compound & space group & functional & cell volume per atom [Å³ per atom] \\
\hline
InGaSe3 & #12 & WC & 24.8 \\